First-principles data

Within r²SCAN+rVV10 with HSE06 band edges, the tetragonal CuAl2 (110)/cubic RbH (100) interface (remark: this method failed a lab check: a barrier's change between two metals on one substrate) is found to have an n-type Schottky barrier height of 0.70 eV and a p-type Schottky barrier height of 3.20 eV. Within HSE06 + SOC, a MgSe0.8125Te0.1875/MgS0.125Se0.875 heterostructure, pseudomorphic on InP(001) is found to have a conduction-band offset (second layer minus the first layer) of -0.029 eV, a valence-band offset (first layer minus the second layer) of 0.736 eV, a calculated bandgap of the first layer of 2.869 eV and a calculated bandgap of the second layer of 3.575 eV. Fd-3m Ge(111) on I-42d SiO2(001) was studied in r²SCAN+rVV10 with HSE06 band edges, where its valence-band offset (film minus the substrate) equals 4.16 eV and its conduction-band offset (film minus the substrate) equals -3.00 eV. an In0.5Ga0.5As/Hg0.5Cd0.5S heterostructure, pseudomorphic on In0.5Ga0.5As(110) was studied in HSE06 + SOC (remark: this method failed a lab check: barrier for electrons), where its conduction-band offset (second layer minus the first layer) equals -0.383 eV. bcc Nb (100) with a SiO2 (001) (I-42d) overlayer was studied in r²SCAN+rVV10 (remark: an idealized interface; this method failed its lab check), where its inverse interfacial capacitance density in the optical limit equals -5.1 m²/F and its clamped-ion equivalent oxide thickness change ΔEOT equals -1.8 Å. Within r²SCAN+rVV10 with dielectric-dependent hybrid r²SCAN band edges, tetragonal CdSnP2 (110) on top of cubic CuI (110) (remark: not checked against measurements) is found to have a valence-band offset (film minus the substrate) of 0.01 eV and a conduction-band offset (film minus the substrate) of -1.64 eV. a MoO3/Bi2Te3 heterobilayer was studied in r²SCAN+rVV10 (remark: unreliable, as it has next to no gap), where its interlayer binding energy equals 11.38 meV/Å^2. hexagonal MoSe2 (0001) with a D03 Fe3Si (111) overlayer was studied in r²SCAN+rVV10 (remark: this method failed a lab check: work of separation), where its work of separation per unit area equals 1.31 J/m^2.